First-principles data

We ran r2SCAN meta-GGA on the (001) surface of NiVO4 (C2/m) (18.0 Å film) and found that its E_surf is 0.45 J/m².